DFT results

Formula & Symmetry & Functional & SOC-included electronic gap at the HSE06 level [eV] & Signed inversion gap at the HSE06 level (positive if normal, negative if inverted) [eV] \\
\hline
CaAuBi & F-43m & HSE06 with spin-orbit coupling & 0.00 & -2.46 \\